{"formula": "Ni₂LuSi₂", "sg": "No. 139", "xc": "BLYP", "near-Fermi-level density of states (DOS, window half-width ≈ 0.2 eV) [states/eV per atom]": 0.591}
{"formula": "Sn₂CuBeAs₄", "sg": "No. 121", "xc": "r2SCAN meta-GGA", "remark": "without LO-TO splitting", "highest Γ-point phonon frequency [1/cm]": 482}
{"formula": "W₂ZrTa₃", "sg": "No. 123", "case": "+3% strain along [001], no Poisson relaxation", "xc": "HSE06 hybrid DFT", "lowest ω_opt(Γ) (< 0 if imaginary) [1/cm]": 43.45}
{"formula": "PbSnGe₂", "sg": "No. 26", "xc": "DFT (PBEsol)", "remark": "without LO-TO splitting", "highest Γ-point phonon frequency [1/cm]": 220}
{"formula": "Ga₃P₂As", "sg": "No. 119", "case": "-2% equibiaxial strain in (001)", "xc": "r2SCAN meta-GGA", "ΔE vs. the undeformed cell [meV per atom]": 8.147, "⟨σ∥⟩ (tension positive) [GPa]": -3.065}
{"formula": "Li2InGaSe4", "sg": "I-4", "case": "+2% uniaxial strain along [001]", "xc": "rev-vdW-DF2", "ΔE vs. the undeformed cell [meV per atom]": 0.736, "stress along the uniaxial loading direction (positive for tension) [GPa]": 0.495}
{"formula": "PdCu4Sb", "sg": "F-43m", "case": "+1.12% shear strain between [001] and [110]", "xc": "DFT-LDA", "near-Fermi-level density of states (DOS, window half-width ≈ 0.2 eV) [states/eV per atom]": 0.376, "ΔE vs. the undeformed cell [meV per atom]": 0.278, "shear stress [GPa]": 0.608}
{"formula": "Ga₂Al₂SrS₇", "sg": "No. 2", "xc": "r2SCAN meta-GGA", "ΔHf [eV/atom]": -1.31}
{"formula": "Nb₄SrBaO₁₂", "sg": "No. 10", "xc": "PBE0-1/3", "Debye temperature from elastic constants [K]": 471.9}
{"formula": "Al₂CuV", "sg": "No. 123", "xc": "HSE06 hybrid DFT", "ΔHf [eV/atom]": -0.32}
{"formula": "Bi2Ti4O11", "sg": "C2/m", "case": "+1% uniaxial strain along [010]", "xc": "DFT (PBEsol)", "remark": "without LO-TO splitting", "highest Γ-point phonon frequency [1/cm]": 881}
{"formula": "NbHfSi₂C₄", "sg": "No. 156", "case": "-0.75% equibiaxial strain in (0001)", "xc": "MACE-MPA-0 (machine-learned potential)", "lowest ω_opt(Γ) (< 0 if imaginary) [1/cm]": 39.56}
{"formula": "HgMg₂Ge", "sg": "No. 225", "xc": "r2SCAN meta-GGA", "lowest ω_opt(Γ) (< 0 if imaginary) [1/cm]": 74.52}
{"formula": "MoZr₃Hf₂N₆", "sg": "No. 189", "xc": "HSE06 hybrid DFT", "computed energy gap [eV]": 0.00}
{"formula": "Al₃Ni₄Nb₂Ge₃", "sg": "No. 139", "xc": "HSE06 hybrid DFT", "V/N [A^3/atom]": 13.4}
{"formula": "CoB", "sg": "No. 194", "case": "in the unit cell of IrB", "xc": "HSE06 hybrid DFT", "near-Fermi-level density of states (DOS, window half-width ≈ 0.2 eV) [states/eV per atom]": 0.413, "spin polarization around the Fermi energy [%]": -47.25, "maximum site-projected spin moment [μ_B]": 1.702}
{"formula": "Cu3Au-type SnNi₃", "case": "ε_[001] = -0.8%, uniaxial", "xc": "DFT (PBEsol)", "remark": "without LO-TO splitting", "highest Γ-point phonon frequency [1/cm]": 266}
{"formula": "RhScMg", "sg": "No. 107", "xc": "DFT-LDA", "remark": "doubtful", "near-Fermi-level density of states (DOS, window half-width ≈ 0.2 eV) [states/eV per atom]": 0.292, "mean Fermi velocity ⟨vF⟩ [10⁵ m/s]": 2.675}
{"formula": "PtPd₂V", "sg": "No. 123", "case": "-1.6% equibiaxial strain in (100)", "xc": "DFT-LDA", "magnetic moment per atom [μB/atom]": 0.30}
{"formula": "Hf2Nb5", "sg": "R-3m", "xc": "r2SCAN meta-GGA", "V/N [A^3/atom]": 19.1}
{"formula": "Au₄Pt", "sg": "No. 87", "case": "+0.75% equibiaxial strain in (100)", "xc": "r2SCAN meta-GGA", "computed energy gap [eV]": 0.00}
{"formula": "Pt₃Mo₂Mg", "sg": "No. 123", "xc": "optB88-vdW", "remark": "doubtful: it includes the strain energy of another functional's geometry", "ΔHf [eV/atom]": -0.46}
{"formula": "Heusler Fe₂TiGe", "xc": "HSE06 hybrid DFT", "lowest ω_opt(Γ) (< 0 if imaginary) [1/cm]": 249.7}
{"formula": "AlFe₂Si", "sg": "No. 123", "case": "-3.6% equibiaxial strain in (100)", "xc": "MACE-MPA-0 (machine-learned potential)", "lowest ω_opt(Γ) (< 0 if imaginary) [1/cm]": 208.6}
{"formula": "Sn₄GaZnMn₆", "sg": "No. 191", "xc": "MACE-MPA-0 (machine-learned potential)", "bulk modulus B0 [GPa]": 68}
{"formula": "HfCa₄Ba₂O₈", "sg": "No. 139", "xc": "r²SCAN+rVV10", "V/N [A^3/atom]": 16.8}
{"formula": "AuAg₃Ca₄P₄", "sg": "No. 44", "xc": "r²SCAN+SOC", "remark": "doubtful: the gap is so narrow that the bands may be crossed or inverted", "computed Eg^dir [eV]": 0.128}
{"formula": "SrAgI6", "sg": "P-1", "xc": "DFT-LDA", "remark": "doubtful: it relaxed to a cell whose proportions differ from the given one's by over 8%", "ΔHf [eV/atom]": -1.26}
{"formula": "BaMoAsO6", "sg": "P312", "xc": "PBEsol+U", "V/N [A^3/atom]": 14.5}
{"formula": "NbTa₅", "sg": "No. 65", "xc": "rMS-RPBEl", "computed energy gap [eV]": 0.00}
{"formula": "AlGa₂PAs₂", "sg": "No. 156", "xc": "mBJ", "remark": "doubtful", "electron band mass [m₀]": 0.13}
{"formula": "Al₂Mg₆Sr", "sg": "No. 123", "xc": "revTPSS", "ΔHf [eV/atom]": -0.05}